Computed values

Compound, Symmetry, Case, Method, Remark, Result, experiment
Pd4Se, P-421c, "(001) surface, 8.5 Å film", DFT (LDA), doubtful: it includes the strain energy of another functional's geometry, surface energy σ 1.63 J m-2, -
ordered Sn0.2Ge0.1Si0.7, "Cm, no. 8", -, r2SCAN+rVV10, -, D(E) averaged from about 0.4 eV below to about 0.4 eV above EF 0.076 states/eV per atom, -
GeC, Cm, "Sb substituting for Ge (site 5 of 5), 1 in 15", SevenNet-l3i5 (machine-learned potential), -, substitutional energy 1.39 eV, -
Si(111) surface, -, 9.4-Å-thick slab passivated with hydrogen, DFT-r2SCAN, -, computed bandgap energy 1.34 eV, "bulk Si (diamond, Fd-3m): band gap = 1.11 eV (298 K)"
ordered W0.8Mo0.2(010) surface, "Fmmm, no. 69", 4.5 Å thick layer, DFT-PBE, doubtful: it includes the strain energy of another functional's geometry, surface energy σ 3.05 J m-2, -
ZrMo3Te8, "Pm, no. 6", -, rVV10, -, unit-cell edge length a 6.648 Å; lattice constant b 3.584 Å; cell parameter along the c axis 13.74 Å; density 7.113 g/cc; average nearest-neighbor distance ⟨dNN⟩ 2.803 Å; β (conventional cell) 93.65 deg, -
312 MAX phase Ti3C2Ge, -, "Sb_Ge defect, 1 of 8 replaced", DFT-r2SCAN, -, D(E) averaged from about 0.4 eV below to about 0.4 eV above EF 0.313 states/eV per atom, -
CdZn2SSe2(010) surface, "Cm, no. 8", 4.1 Å thick layer, HSE06@PBE, -, computed bandgap energy 3.23 eV, -
In3Ga3Se5Te, "Cm, no. 8", "isolated sheet, 1-layer-thick film", PBE+D3(BJ), -, effective mass of electrons 0.18 m_e, -
W2Mo5, "C2/m, no. 12", -, DFT-PBE, -, unit-cell edge length a 18.20 Å; lattice constant b 4.475 Å; cell parameter along the c axis 2.749 Å; density 12.63 g/cc; average nearest-neighbor distance ⟨dNN⟩ 2.741 Å; β (conventional cell) 95.78 deg, -
CaCu5-type LaCu5, -, "Au_Cu defect (8-fold site), doped with 6.67% gold", DFT-PBEsol, -, D(E) averaged from about 0.4 eV below to about 0.4 eV above EF 0.603 states/eV per atom, -
NbS2, -, isolated sheet, PW91, -, vacuum work function 6.13 eV, -
Ge2NBr, "Pmn21, no. 31", -, DFT (LDA), -, ΔHf -0.30 eV per atom, -
InBAlAs3, Imm2, "neutral Al interstitial, 30-atom cell, from the pure elements", MACE-MPA-0 (machine-learned potential), -, E_f 1.12 eV, -
MoSi2C3(010) surface, "Imm2, no. 44", 14.4 Å thick layer, DFT-PBE, -, D(E) averaged from about 0.2 eV below to about 0.2 eV above EF 0.383 states/eV per atom, -
CaAs2O6, P-31m, "Ge substituting for As, 1 in 6", DFT-r2SCAN, -, unit-cell edge length a 4.871 Å; cell parameter along the c axis 5.087 Å; average bond length at the dopant site (6 nearest neighbors) 1.892 Å; atomic volume change ΔΩ/Ω0 0.569 %, -